Formula; Symmetry; System; Method; Remark; Result
polar orthorhombic (Pca21) ZrO2 with Sr on 6.25% of the cation sites and Nb on 12.5% of the cation sites; -; fully relaxed (zero stress), one Zr26Nb4Sr2O64 SQS realization, single ferroelectric domain, Voigt axes 1 ∥ long lattice vector and 3 ∥ P counted from fluorite; r²SCAN+rVV10; not checked against measurements; "elastic constant C44 75 GPa; elastic constant C55 69 GPa; elastic constant C66 101 GPa"
H transfer from HCOOH* to hfac* to form Hhfac* and HCOO* on the Ir(100) surface; -; Hhfac: hexafluoroacetylacetone (enol), hfac: hexafluoroacetylacetonate; harmonic transition-state theory on rev-vdW-DF2; this method missed its lab check on barriers; "log10 of the forward rate constant in s⁻¹ (200 °C, per site at unit coverages) 11.3; log10 of the forward rate constant in s⁻¹ (300 °C, per site at unit coverages) 11.4; log10 of the forward rate constant in s⁻¹ (400 °C, per site at unit coverages) 11.5; log10 of the backward rate constant in s⁻¹ (300 °C, per site at unit coverages) 7.0"
gaseous CoCl2; -; name: cobalt dichloride; binary-encounter-Bethe (BEB) theory on G0W0 levels//ωB97X-D3(BJ); not checked against measurements; "peak total electron-impact ionization cross section 9.72 Å²; electron energy at the peak of the ionization cross section 78 eV"
second transition state in the aqueous cleavage of the Ge-O bond of Ge(OH)3-OSiH3 (a cluster model of SiGe's oxide) by F⁻; -; "1 further explicit water, etchant at 1 mol/L, associative path; at this point: Ge-O breaks"; B3LYP-D4/C-PCM; -; "Ge-O distance (bond to the leaving group) 2.747 Å; magnitude of the imaginary frequency 77 cm-1"
amorphous SiO2 with 4.1 F/nm²; -; ligand transfer F* + In(CH3)3 → CH3* + InF(CH3)2, which hands CH3 to a top Si atom (originally bonded to 3 O and 1 F), 1.45 nm² surface cell; transition-state theory on RPBE//r²SCAN+rVV10; "r2SCAN+rVV10 missed its lab check on barriers; one patch of a glass that a learned potential made; the surface is metastable, as it has a lower form"; "log10 of the rate of crossing the barrier in s⁻¹ (from the gas at 1 Torr, per free site, 150 °C) -19.3; log10 of the rate of crossing the barrier in s⁻¹ (from the gas at 1 Torr, per free site, 250 °C) -15.7; log10 of the rate of crossing the barrier in s⁻¹ (from the gas at 1 Torr, per free site, 350 °C) -13.2"
platinum dialuminide; Fm-3m; -; DFT-r2SCAN; -; bulk modulus 141 GPa
3C-carborundum; F-43m; silver replacing silicon, 3C polytype, charge -1, spin 1, about C3v symmetry, nucleus: Si with 4 C at 1.81 to 1.90 Å, 3.8 Å from the atom with the most spin, mean of 3 alike; PBEsol on HSE06 geometries; -; net spin on the atom (in its Voronoi cell) 0.010 electrons
Ge4SeS3; P-1; interstitial palladium atom, alloy with ordered site occupancies; DFT-HSE06; "a lower state may be missing; a further charge may be stable; a charge may not be stable; this method missed its lab check"; highest stable charge 2 e
hexagonal lanthanum(III) oxide; P-3m1; aluminum–vacancy complex (Al_La–v_O), charge -2, spin 1, on the O site with 4 La at a mean 2.39 Å, about C1 symmetry, nucleus: La with 6 O at 2.38 to 2.85 Å, 3.92 Å from the atom with the most spin; PBEsol on HSE06 geometries; "the ground state is unsure; probably depends on the cell's size"; net spin on the atom (in its Voronoi cell) 0.161 electrons
sodium interstitial near the heterointerface of an amorphous HfO2 film on amorphous InGaZn4O7; -; 1.0 Å into the amorphous InGaZn4O7 from interface 2, bonded to 6 O + 1 Zn at charge +1; TASK; "one site in one model; shallow levels aren't counted; includes a wider rearrangement of the stack; the defect moves or rebonds away from this site"; stable charge across the gap of amorphous InGaZn4O7 1 e
Si2Cl6 on aminated m-HfO2(001) with 3.8 nm⁻² of bridging NH2 and 3.8 nm⁻² of bridging OH; -; adsorbed without dissociation, 0.95/nm²; r²SCAN+rVV10; the surface is metastable, as it has a lower form; "shortest bond from adsorbate Cl to surface Hf 2.79 Å; shortest bond from adsorbate Si to surface O 1.67 Å; shortest hydrogen bond (N-H···Cl, from the surface's H to the acceptor) 2.21 Å; largest change in Si-Cl bond length on adsorption 0.310 Å; largest change in Si-Si bond length on adsorption 0.045 Å"
the reaction MoO2I2* → MoOI2* + O* on Mo(321) precovered with 16.2 B per nm²; -; 1.11 nm² cell; harmonic transition-state theory on RPBE//rev-vdW-DF2; "the saddle has no imaginary mode on a rigid slab; the surface itself rearranges; the search may have missed a lower arrangement of the layer; may be too fast, as any rise to the separated fragments isn't counted"; log10 of the reaction probability per collision from the gas (300 °C) -0.4
a-Si2N2O slab carrying 1.7 NH2, 3.4 OH and 3.4 NH per nm² of surface; -; etch step (*NH)2(*O)Si(OH) + HCl(g) → (*NH)2(*O)SiCl + H2O(g) (HCl replacing OH), Si center, neighbors before reaction O (1.62 Å), O (1.66 Å), N (1.70 Å) and N (1.73 Å), scission of the 1.62 Å bond, 1.18 nm² cell; transition-state theory on r²SCAN+rVV10; "this method missed its lab check on barriers; its edge-sharing tetrahedra may be unusually reactive; one patch of a glass that a learned potential made; one site of one small amorphous model; the surface is metastable, as it has a lower form"; "log10 of the rate of crossing the barrier in s⁻¹ (from the gas at 1 Torr, per free site, 250 °C) -6.6; log10 of the rate of crossing the barrier in s⁻¹ (from the gas at 1 Torr, per free site, 600 °C) -2.8"
bilayer of boron phosphide on WSSe (S-W-Se from the bottom) in AbA Cb stacking; -; site order bottom to top, uppercase = anion, coherently strained layers; optB86b-vdW; not checked against measurements; "valence band maximum relative to the vacuum above -4.976 eV; conduction band minimum relative to the vacuum above -4.409 eV"
solution-phase equilibrium [VO(C6H7O7)(OH)(H2O)]⁺ ⇄ [VO(C6H6O7)(OH)(H2O)] + H⁺ (solvent: water); -; ligand, in any protonation state: citrate; r²SCAN-D4/SMD//B3LYP-D4 with 12 explicit outer waters; "the same calculation in ωB97M-V/SMD missed its lab check; the method's mean absolute error on like measurements is 2.6 log units"; pKa at 25 °C -3.0
a-InGaZnO (In:Ga:Zn = 2:1:3); -; "17 O atoms (those within 4 Å of the defect) at an O vacancy with one H 2.6 Å away (charge -1; as H on metal; the missing O was bonded to 3 In and 1 Zn; the metals nearest to the vacant site are In at 1.8 Å, Zn at 2.3 Å, In at 2.3 Å, In at 2.6 Å and Zn at 2.8 Å)"; DFT-r2SCAN; "not checked against measurements; a learned potential made the glass; it may ionize in a larger cell; metals trap two of the electrons, and in HSE06 such forms are almost never as stable as charge +1; without the cell's charged background, about 0.2 eV higher per unit of positive charge"; mean initial-state O 1s binding-energy shift (relative to the same atoms without the defect) -0.09 eV
vanadium mononitride; P-6m2; cadmium diffusing by the vacancy mechanism, substitutional on the N site, paired with V_N; DFT-r2SCAN; "this method missed its lab check; a structure wasn't relaxed in its final electronic state; an upper bound"; activation energy of diffusion at a fixed vacancy concentration 2.61 eV
sapphire (aluminium oxide); -; iridium replacing aluminum, charge +2, spin 1, about C1 symmetry, nucleus: O with 3 Al at 1.91 to 2.12 Å and 1 Ir at 1.96 Å, 1.96 Å from the atom with the most spin; DFT-HSE06; -; "principal ¹⁷O hyperfine value (smallest in size) 1.69 MHz; principal ¹⁷O hyperfine value (middle in size) 2.82 MHz; principal ¹⁷O hyperfine value (largest in size) -16.6 MHz; core-polarization part of the isotropic ¹⁷O hyperfine coupling 4.10 MHz"
a-InGaZnO (In:Ga:Zn = 4:1:1); -; In atom (bonded to 6 O at 2.09 to 2.45 Å), quenched sample no. 5, free of defects; DFT-r2SCAN; "such values missed their lab check, which had only other elements; a learned potential made the glass"; "quadrupole coupling C_Q of ¹¹⁵In -209 MHz; field-gradient asymmetry η 0.43"
amorphous GaZnO_x (Ga/Zn = 1/2); -; "O atom (bonded to 4 Zn; 2.71 Å from the defect) at an O vacancy (charge 0; the missing O was bonded to 4 Zn; nearest metals Zn at 1.4 Å, Zn at 1.4 Å, Zn at 1.7 Å, Zn at 3.1 Å and Zn at 3.4 Å)"; HSE06 on r²SCAN geometries; "such values missed their lab check; a learned potential made the glass"; quadrupole coupling C_Q of ¹⁷O -2.07 MHz
gaseous WO(PH2)F3; -; -; ωB97X-D3(BJ); -; dipole moment 1.15 D
α-AlF3 (11-20) surface; -; ligand transfer F* + AlCl(CH3)2 → CH3* + AlFCl(CH3), which hands CH3 to a top Al atom (originally bonded to 5 F), 1.39 nm² surface cell; RPBE//r²SCAN+rVV10; "r2SCAN+rVV10 missed its lab check on barriers; a higher saddle may lie on the way; a lower path may exist; a more strongly bound state lies off this path"; overall barrier (largest rise from any state to a later one, desorption included) 0.97 eV
gas-phase ligand exchange AlH(CH3CH(CH3)O)(CH3) + BH3 → AlH2(CH3CH(CH3)O) + BH2CH3; -; -; PBE0-D3(BJ)//ωB97X-D3(BJ); not checked against measurements; reaction enthalpy at 298 K -11.4 kJ/mol
Sn_6 cluster on the clean ZrN(100) surface; -; unreacted on the surface; r²SCAN+rVV10; "this method missed its lab check; the flat form isn't level"; energy of the heaped or upright form less the flat-lying form 0.31 eV